r2SCAN+rVV10 gives a vacuum-separated HfO2 (101) slab containing 3 cation planes and constructed from the tetragonal structure (space group P42/nmc) (indexed with a = 3.6 Å, b = 3.6 Å, c = 5.2 Å, 4 × (O → 2 F) per 45 Å² surface cell on each side) (remark: not checked against measurements; it may have no barrier to the lower form; only metastable) an effective coordination number in cation layer 1 (counted from the surface, mean of both faces) of 6.5 and an effective coordination number in cation layer 2 (counted from the surface, mean of both faces) of 7.2.
r2SCAN+rVV10 predicts that an isolated slab with 12 metal-atom layers built from bulk antipolar Pbca ZrO2 in the (100) orientation (Miller indices referred to a 10.1 × 5.3 × 5.1 Å cell, clean surface) (remark: not checked against measurements) has an effective coordination number in cation layer 1 (counted from the surface, mean of both faces) of 5.4, an effective coordination number in cation layer 2 (counted from the surface, mean of both faces) of 6.8, an effective coordination number in cation layer 3 (counted from the surface, mean of both faces) of 6.9, an effective coordination number in cation layer 4 (counted from the surface, mean of both faces) of 6.8, an effective coordination number in cation layer 5 (counted from the surface, mean of both faces) of 6.8 and an effective coordination number in cation layer 6 (counted from the surface, mean of both faces) of 6.8.
r2SCAN+rVV10 gives a free-standing (10-11) film of 8 cation layers cut from hexagonal (P-3m1) La2O3 (Miller indices referred to a 3.9 × 3.9 × 6.1 Å cell, clean surface) (remark: not checked against measurements) an effective coordination number in cation layer 1 (counted from the surface, mean of both faces) of 4.8, an effective coordination number in cation layer 2 (counted from the surface, mean of both faces) of 6.4, an effective coordination number in cation layer 3 (counted from the surface, mean of both faces) of 5.7 and an effective coordination number in cation layer 4 (counted from the surface, mean of both faces) of 6.0.
r2SCAN+rVV10 predicts that a vacuum-separated Hf0.5Zr0.5O2 (100) slab containing 2 cation planes and constructed from the nonpolar orthorhombic structure (space group Pbcn) (clean slab, Hf and Zr on alternating planes, indexed to a 4.9 × 5.7 × 5.2 Å bulk cell) (remark: not checked against measurements; the film left that phase as it relaxed, and what it became depends on the search) has an effective coordination number in cation layer 1 (counted from the surface, mean of both faces) of 5.0.
r2SCAN+rVV10 gives a free-standing (-201) film of 6 cation layers cut from β (C2/m) Ga2O3 (indexed on a 12.2 × 3.0 × 5.8 Å cell, at -2% biaxial strain, bare) (remark: not checked against measurements) an effective coordination number in cation layer 1 (counted from the surface, mean of both faces) of 4.6, an effective coordination number in cation layer 2 (counted from the surface, mean of both faces) of 4.8 and an effective coordination number in cation layer 3 (counted from the surface, mean of both faces) of 4.9.
r2SCAN+rVV10 gives a free-standing (100) film of 12 cation layers cut from rock salt (Fm-3m) ZnO (bare) (remark: not checked against measurements) an effective coordination number in cation layer 1 (counted from the surface, mean of both faces) of 5.0, an effective coordination number in cation layer 2 (counted from the surface, mean of both faces) of 6.0, an effective coordination number in cation layer 3 (counted from the surface, mean of both faces) of 6.0, an effective coordination number in cation layer 4 (counted from the surface, mean of both faces) of 6.0, an effective coordination number in cation layer 5 (counted from the surface, mean of both faces) of 6.0 and an effective coordination number in cation layer 6 (counted from the surface, mean of both faces) of 6.0.
r2SCAN+rVV10 predicts that a free-standing (11-20) film of 10 cation layers cut from wurtzite (P63mc) GaN (with 1 NH3 taken up on each face per 29 Å² cell) (remark: not checked against measurements) has an effective coordination number in cation layer 1 (counted from the surface, mean of both faces) of 3.4, an effective coordination number in cation layer 2 (counted from the surface, mean of both faces) of 4.0, an effective coordination number in cation layer 3 (counted from the surface, mean of both faces) of 4.0, an effective coordination number in cation layer 4 (counted from the surface, mean of both faces) of 4.0 and an effective coordination number in cation layer 5 (counted from the surface, mean of both faces) of 4.0.
r2SCAN+rVV10 predicts that an unsupported ultrathin film of rutile-phase TiO2 (P42/mnm) consisting of 6 cation planes parallel to (100) (double-sided adsorption, 3 NH3 per side per (2×2) cell of 54 Å²) (remark: not checked against measurements) has an effective coordination number in cation layer 1 (counted from the surface, mean of both faces) of 5.2, an effective coordination number in cation layer 2 (counted from the surface, mean of both faces) of 5.8 and an effective coordination number in cation layer 3 (counted from the surface, mean of both faces) of 5.9.
r2SCAN+rVV10 gives an unsupported ultrathin film of rutile-phase GeO2 (P42/mnm) consisting of 6 cation planes parallel to (101) (double-sided adsorption, 5 H2O per side per (2×1) cell of 46 Å²) (remark: not checked against measurements) an effective coordination number in cation layer 1 (counted from the surface, mean of both faces) of 6.0, an effective coordination number in cation layer 2 (counted from the surface, mean of both faces) of 6.0 and an effective coordination number in cation layer 3 (counted from the surface, mean of both faces) of 6.0.